Computed values

formula; space group; method; Hill-averaged shear modulus GH [GPa]; Young's modulus E in the Hill approximation [GPa]; C11 [GPa]; C12 [GPa]; C13 [GPa]; C33 [GPa]
Au2CuIn; I4/mmm; PET-OMAD-S (machine-learned potential); 10.93; 31.84; 128.2; 115.2; 123.4; 134.9